DFT results

r²SCAN on HSE06 geometries gives zirconium incorporated on the lanthanum sublattice (Zr_La) in hexagonal La2O3 (charge 0, spin 1/2, about Cs symmetry, nucleus: La with 7 O at 2.37 to 2.78 Å, 3.53 Å from the atom with the most spin, mean of 2 alike) (remark: hardly checked against measurements for such a metal; this charge is never the stable one; the isotropic part lacks core polarization) an isotropic hyperfine constant a_iso of ¹³⁹La of -11.9 MHz and a lanthanum-139 axial hyperfine parameter b (with A∥ = a + 2b) of 1.14 MHz.